Calculated properties

formula & space group & system & functional & remark & result \\
\hline
RbKMoCl4Br2 & C2 & - & r2SCAN & doubtful: the cell and its end members may not have kept one structure & excess enthalpy over a mechanical mixture of C2/m K₂MoCl₄Br₂ and C2/m Rb₂MoCl₄Br₂ 1.621 meV/atom \\
Bi₂LaSb₂(001) & Cmcm & film 4.7 angstroms in thickness & HSE06 & - & work function 3.5 eV \\